Compound, Case, Functional, Remark, Minimum energy thermochemically required for the reaction at 0 K [eV]
"dissociative electron ionisation of an isolated PbOF2 molecule giving neutral PbOF, F⁺ and 2 outgoing electrons", -, CCSD(T)//ωB97X-D3(BJ), not checked against measurements, 19.71
non-resonant production of the fragment ion pair Al⁻ + H2O⁺ by electron impact on gaseous Al(OH2), -, r2SCAN-D4//ωB97X-D3(BJ), not checked against measurements; a structure keeps a stray imaginary mode; the neutral has a lower form, 12.13
the gas-phase dissociative electron attachment e⁻ + HCOOH → O2CH + H⁻, parent molecule: formic acid, r2SCAN-D4//ωB97X-D3(BJ), not checked against measurements, 3.71
gas-phase dissociative ionization e⁻ + SnMe3(SiMe3) → SnMe2(SiMe3)⁺ + CH3 + 2 e⁻, -, ωB97M-V//ωB97X-D3(BJ), not checked against measurements, 8.84
the gas-phase dissociative ionization e⁻ + GaMe2(nPr) → GaMe2⁺ + nPr + 2 e⁻, -, CCSD(T)//ωB97X-D3(BJ), not checked against measurements, 9.09
gas-phase ion-pair formation e⁻ + B(vinyl) → B⁺ + C2H3⁻ + e⁻, -, CCSD(T)//ωB97X-D3(BJ), not checked against measurements, 11.78
the gas-phase ion-pair formation e⁻ + Mo(NtBu)(NH2) → Mo(NtBu)⁺ + NH2⁻ + e⁻, -, r2SCAN-D4//ωB97X-D3(BJ), not checked against measurements, 9.28
the gas-phase ion-pair formation e⁻ + B(CH2SiMe3)Cl2 → B(CH2SiMe3)Cl⁺ + Cl⁻ + e⁻, -, PBE0-D3(BJ)//ωB97X-D3(BJ), not checked against measurements, 7.73